Computed values

Calculations on MgCl2·H2O in Pnma with r²SCAN+rVV10 yield a ⟨V_Bader⟩(Mg) of 5.3 Å³, a ⟨V_Bader⟩(O) of 18.6 Å³, a ⟨V_Bader⟩(H) of 2.1 Å³ and a ⟨V_Bader⟩(Cl) of 30.8 Å³. Calculations on CaZn5 in Pnma with DFT-r2SCAN yield a ⟨V_Bader⟩(Ca) of 15.3 Å³ and a ⟨V_Bader⟩(Zn) of 18.2 Å³.